Simulation summary

Within rev-vdW-DF2, the AbBcBbA BcCaCcB to AbBcBbA CaAbAaC sliding transition of a parallel WSi2N4 bilayer (4 GPa out-of-plane compression, bottom-to-top site notation, anions capitalized) (remark: not checked against measurements) is found to have an a (fixed at the monolayer value) of 2.909 Å, a change in the electrostatic potential discontinuity, top-side minus bottom-side vacuum of -526.0 mV, a switchable out-of-plane polarization P_2D (half the absolute change in dipole per area) of 2.328 pC/m, a theoretical shear strength for interlayer slip of 1041 MPa, a monolayer (1L) 2D stiffness C11 of 558.6 N/m and a monolayer (1L) 2D stiffness C12 of 156.1 N/m.

Within DFT (r2SCAN), substitutional W on the Ge site in zinc-blende Ge0.5Si0.5 in F-43m, No. 216 (ordered structure, -2 charge state) is found to have an off-center displacement of W of 0.00 Å.

Ta on Sn's site next to a vacancy of Sn in rutile SnO2 in P42/mnm (in its lowest form at each charge) was studied in hybrid DFT (HSE06) (remark: the supercell may bias an open shell's anisotropy; not checked against measurements), where its E_f(strained) − E_f(unstrained) for q = -2 at E_F = E_VBM, hydrostatic ΔV/V_0 = -1.5% equals 117 meV, its E_f(strained) − E_f(unstrained) for q = -2 at E_F = E_VBM, hydrostatic ΔV/V_0 = +1.5% equals -140 meV, its formation enthalpy change of the defect in charge state -2 with -2% equibiaxial strain in the (001) plane, Fermi energy at the valence-band edge equals 312 meV, its formation enthalpy change of the defect in charge state -2 with +2% equibiaxial strain in the (001) plane, Fermi energy at the valence-band edge equals -384 meV, its change in defect formation energy at -1% strain under uniaxial stress along [100] for charge state -2, most favorable orientation, Fermi level at the VBM equals 30 meV and its change in defect formation energy at +1% strain under uniaxial stress along [100] for charge state -2, most favorable orientation, Fermi level at the VBM equals -44 meV.

The band of the O-H stretch of weakly hydrogen-bonded OH bonded to Zr (one mode per cell) at the reacting site after the step O-HfCl3* + H2O → O-HfCl2(OH)* + HCl (earlier: HfCl4 binds at O-H and loses Cl as HCl) on hydroxylated monoclinic ZrO2(-111), with 4.5 bridging OH per nm² (1.3 nm² cell) was studied in rev-vdW-DF2 (remark: such values missed their lab check in r2SCAN+rVV10; the product may have lower forms), where its vibrational frequency in the harmonic approximation equals 3627 cm⁻¹.

Within DFT (r2SCAN), a complex of a Li interstitial defect and a substitutional Si impurity in germanium (at the measured lattice, charge +1, C2v symmetry, local vibrational mode: the 3rd highest of 6) is found to have a proportion of the vibrational mode's kinetic energy localised on the lithium of the defect of 0.71, a proportion of the vibrational mode's kinetic energy localised on the silicon of the defect of 0.10, a squared amplitude of the normalised mass-weighted eigenvector on a Ge atom 2.53 Å from the defect Li, larger of 2 such values of 0.06, a fraction of the mode's kinetic energy on a Ge atom 2.53 Å from the defect's Li atom (smaller fraction of 2 such atoms) of 0.05 and an angle between ⟨110⟩ and the displacement of the defect Li atom of 20 °.

Within DFT (r2SCAN), an O atom (bonded to 3 Zn; to 4 Zn without the defect; 3.20 Å from the defect) at an O vacancy holding one H (charge +1; as H on metal; the missing O was bonded to 4 Zn; nearest metals Zn at 1.9 Å, Zn at 2.0 Å, Zn at 2.1 Å, Zn at 2.1 Å and Zn at 3.5 Å) in amorphous indium-zinc oxide (1:5 In:Zn) (remark: not checked against measurements; a learned potential made the glass; without the cell's charged background, about 0.2 eV higher per unit of positive charge; with the core hole its sign may differ) is found to have an O 1s binding energy shift in the initial-state approximation, relative to the O mean in the pristine film of -0.14 eV and an initial-state O 1s core-level shift (CLS) from the same atom's binding energy in the pristine structure of -0.34 eV.

The reaction Hf-O + H2S → Hf-SH + H-O of one molecule with one Hf-O bond in HfSiO4 in the amorphous state (one site selected for low TS energy, d(Hf–O) = 2 Å, ∠Hf–O–Si = 164°, attacked Hf with 6 O neighbors, leaving O with 1 Si and 1 Hf) was studied in transition-state theory on r2SCAN+rVV10 (remark: not checked against measurements; a learned potential made the glass; other bonds change too; the attacked bond doesn't fully break; a higher saddle may lie on the way; no tunnelling or back reaction), where its log10 of the pre-exponential factor in s⁻¹ at 25 °C, including the zero-point contribution equals 14.1, its log10 of the pre-exponential factor in s⁻¹ at 400 °C, including the zero-point contribution equals 13.5 and its log10 of the pre-exponential factor in s⁻¹ at 900 °C, including the zero-point contribution equals 13.4.

An O atom (of a hydroxyl; neighbours Ga at 2.04 Å (which has 5 O), Zn at 2.08 Å (4 O); H at 0.979 Å; 0.98 Å from the defect) at interstitial H (charge +1; as a hydroxyl; nearest metals Ga at 2.4 Å, Zn at 2.5 Å, Zn at 2.6 Å, Zn at 2.8 Å and Ga at 2.9 Å) in amorphous Ga-Zn oxide (Ga:Zn = 1:2) was studied in LAK with a full core hole on r2SCAN geometries (remark: such values missed their lab check; a learned potential made the glass; includes a lasting rearrangement of the glass), where its shift in the O K-edge absorption threshold with respect to the same atom without the defect equals 1.13 eV and its O K-edge XAS spectral centroid relative to that of the same atom in the absence of the defect equals 0.31 eV.

Within RPBE-D3//r2SCAN+rVV10, SiH2(NHtBu)2 adsorbed on GaN(0001), with OH on three in four of the top Ga atoms and H2O on the rest (associative (non-dissociative) adsorption at 0.95 nm⁻²) (remark: not checked against measurements; the slab has an unscreened polarization field; the surface is metastable, as it has a lower form) is found to have an adsorption energy E_ads (negative = exothermic) of -0.78 eV.

Within rev-vdW-DF2, the reaction SiH3Cl* → SiH3* + Cl* on Si-terminated TaSi2(10-12) precovered with 7.9 Br per nm² (1.53 nm² cell) (remark: this method missed its lab check on clean surfaces' barriers; the surface itself rearranges; an adsorbed state may be short-lived; the layer has a lower arrangement that the search missed; the layer rearranges into a higher form than its reference, and a lower one may exist; may include a further rebuilding of the surface) is found to have an intrinsic activation energy of the surface step, from the adsorbed reactant of 1.79 eV.

The reaction Si-CH3 + CH3OH → Si-OCH3 + CH4 of one molecule with one Si-CH3 bond in porous organosilicate glass (SiCOH) with a CH3:Si ratio of 2:3 (Si27C18O45H54 model) (scissile bond of 1.84 Å chosen to give a low-energy transition structure, attacked Si center bearing 3 O and 1 C, departing C bearing 3 H and 1 Si, angled 111°, 111° and 112° from that bond) was studied in r2SCAN+rVV10 (remark: this method missed its lab check on reaction energies; the glass is a bond-switching model), where its energy change on reaction (starting from the free gas and the empty glass, by-product lost to the gas phase, negative if energetically favoured) equals -1.28 eV.

The band of the antisymmetric C-H stretch of CH3 bonded to N (the higher in wavenumber of 2 such; 2 modes per cell) at the reacting site after the step O-Mo(NMe2)3* → O-MoH(NMe2)2* + MeN=CH2 (earlier: Mo(NMe2)4 binds at O-H and loses NMe2 as HNMe2) on α-cristobalite SiO2(101) surface with 4.9 single silanol groups per nm² (slab model with a cell area of 1.6 nm²) was studied in DFT (PBEsol) (remark: not checked against measurements; the product may have lower forms), where its out-of-plane IR intensity per cell equals 1.3 km/mol.

Within r2SCAN ΔSCF on r2SCAN+rVV10 geometries, a surface O atom (bonded to 2 Zn, and to Zn of the adsorbate; 0.2 Å above the adsorbate-free surface's top heavy atom) beside the adsorbed product of the step O-ZnMe* + H2O → O-Zn(OH)* + CH4 (earlier: ZnMe2 binds at O-H and loses Me as CH4) on (0001)-oriented wurtzite-phase ZnO, surface-hydroxylated to 5.6 bridging OH groups/nm² (0.92 nm⁻² coverage) (remark: its lab check passed, but had no case like this; the slab has an unscreened polarization field; the product may have lower forms) is found to have a final-state component of the O 1s CLS (referenced to the substrate line) of -0.10 eV.

Within r2SCAN with a full core hole, an O atom (neighbours Ga at 1.80 Å (which has 4 O), In at 2.13 Å (5 O), In at 2.20 Å (5 O); 2.74 Å from the defect) at an O vacancy (charge 0; the missing O was bonded to 2 In and 2 Ga; nearest metals Ga at 1.8 Å, In at 1.9 Å, Ga at 2.4 Å, In at 2.6 Å and Ga at 3.4 Å) in InGaZnO4 (amorphous, low density, 5.53 g/cm³) (broadening width 1 eV, energies corrected to reproduce the experimental peak in ZnO) (remark: not checked against measurements; a learned potential made the glass) is found to have a peak absorption cross section at the oxygen K edge (1st peak out of 3) of 1.19 Mb, an oxygen K-edge photoabsorption cross section at peak 2 of 3 of 0.99 Mb and an O K-edge NEXAFS cross section at the 3rd of 3 maxima of 0.40 Mb.

Within ωB97X-D3(BJ), the gas-phase protolysis AlH(C2H5)2 + H2 → AlH2(C2H5) + C2H6 is found to have a length of the newly formed Al–H bond in the first product of 1.59 Å, a BO_Mayer(Al–H) of the new bond in product 1 of 0.95, a charge on Al in the first product from Hirshfeld population analysis of 0.51 e, a new H–C bond length in the second product of 1.10 Å and a H–C Mayer bond order in the second product (new bond) of 0.98.

interstitial O in the subsurface of Ni/Si-terminated NiSi(010) (b shortest, c longest (b < a < c), O layer of 5.2 nm⁻², 3 per cell, least tightly bound atom in the most stable site at depth ≤ 2.15 Å, with the others still on the surface) was studied in rev-vdW-DF2 (remark: this method missed its lab check on pure metals; a whole plane shifted sideways, so it may depend on the slab's size; metastable, as a structure with a displaced host atom lies lower), where its energy with respect to surface-adsorbed O equals 1.81 eV.

Within DFT (r2SCAN), a Zn atom (neighbours O at 2.06, 2.07, 2.09 and 2.29 Å; H at 1.74 Å; nearest metal Zn at 2.78 Å; 1.74 Å from the defect) at an O vacancy with one H 2.3 Å away (charge -1; as H on metal; the missing O was bonded to 1 In and 3 Zn; the metals nearest to the vacant site are In at 1.9 Å, Zn at 2.0 Å, Zn at 2.2 Å, Zn at 2.2 Å and In at 3.0 Å) in amorphous In-Zn oxide (In:Zn = 1:1) (remark: such values missed their lab check; a learned potential made the glass; it may ionize in a larger cell; metals trap two of the electrons, and in HSE06 such forms are almost never as stable as charge +1) is found to have a ⁶⁷Zn quadrupolar coupling constant C_Q of -8.2 MHz and an electric field gradient asymmetry parameter of 0.43.

Within DFT (r2SCAN), a complex of a vacancy on the Mg sublattice and substitutional Ga on the Mg site in magnesium oxide (most stable configuration of each charge state) (remark: not checked against measurements) is found to have a P_min (q = -1, E_F at VBM), lowest principal value of the elastic dipole tensor P_ij (P > 0 for expansion) of -0.8 eV, a middle eigenvalue of the elastic dipole tensor, charge state -1, E_F at the valence band maximum (positive for lattice expansion) of 0.8 eV and a largest principal value of the elastic dipole tensor in charge state -1 with the Fermi level at the VBM (positive for lattice expansion) of 1.0 eV.

Within harmonic transition-state theory on RPBE//rev-vdW-DF2, the formation of Ta(CH3O)2(NH2)* and CH3OH* from Ta(CH3O)3(NH2)* and H* on the nitrogen-terminated (10-11) facet of ε-TaN (remark: a much lower path may exist; only an estimate, as no saddle converged) is found to have a log10 of the forward rate constant in s⁻¹ at 200 °C, per site at unit coverages of -8.6, a log10 of the forward rate constant in s⁻¹ at 300 °C, per site at unit coverages of -4.4, a log10 of the forward rate constant in s⁻¹ at 400 °C, per site at unit coverages of -1.4 and a log10 of the reverse rate constant in s⁻¹ at 300 °C, per site at unit coverages of 6.9.

Within DD-PBE0 + transition-state theory with r2SCAN prefactors, an O vacancy in amorphous In2O3 (mean over samples) (remark: a learned potential made the glass; not checked against measurements; some of HISS's saddles weren't converged) is found to have a log10(D [cm²/s]) (q = +2, T = 100 °C) of -17.4 and a log10(D [cm²/s]) (q = +2, T = 200 °C) of -13.9.

Within r2SCAN on HSE06 geometries, a complex of substitutional Zr on the Hf site and substitutional Sr on the Hf site in monoclinic hafnium oxide in P2_1/c, No. 14 (charge -1, spin 1/2, about C1 symmetry, nucleus: Hf with 7 O at 2.04 to 2.21 Å, 3.09 Å from the atom with the most spin) is found to have a site spin magnetisation (Voronoi-cell integration) of -0.004 electrons.

Mg on Ge's site in α-quartz GeO2 in P3121 (net spin 1 μB at charge +1 and 0 μB at charge 0) was studied in DFT (r2SCAN) (remark: it has rearranged away from the named sites; the same atoms are lower as another defect; such energies were too low in their lab check), where its vertical photoluminescence energy for electron capture at charge +1 equals 2.57 eV, its E_abs for electron photoemission to the conduction band from q = 0 (vertical) equals 4.14 eV, its vertical emission energy for radiative capture of a hole by the defect in charge state 0 equals 0.07 eV and its optical ionization energy (vertical) for hole detrapping from charge +1 equals 1.65 eV.

Within HSE06 on r2SCAN geometries, an In atom (neighbours O at 2.07, 2.12, 2.14, 2.19 and 2.26 Å; nearest metal Ga at 2.95 Å; 2.86 Å from the defect) at interstitial H (charge +1; as a hydroxyl; nearest metals Ga at 2.5 Å, In at 2.9 Å, In at 2.9 Å, Ga at 3.0 Å and Ga at 3.2 Å) in amorphous indium-gallium oxide (1:2 In:Ga) (remark: such values missed their lab check, which had only other elements; a learned potential made the glass; the structure isn't a minimum in HSE06) is found to have a ¹¹⁵In C_Q of 211 MHz and an electric field gradient asymmetry parameter of 0.85.

Within r2SCAN+rVV10, one H2O molecule in Nb2O5 in the amorphous state (at one cell's bottleneck, in a ring of 5 Nb and 5 O atoms, centred 1.65 Å from the nearest atom of the undisturbed glass, closest contact H to O 2.17 Å, at the transition state) (remark: a learned potential made the glass; bonds of the glass change; for the intact gas, which may also react with the glass; one of the path's saddles is unconfirmed, so the barrier may be too low; a lower path may be missing) is found to have an ω_harm of the guest (7th highest mode, fixed host) of 380 cm⁻¹ and an ω_harm of the guest (8th highest mode, fixed host) of 340 cm⁻¹.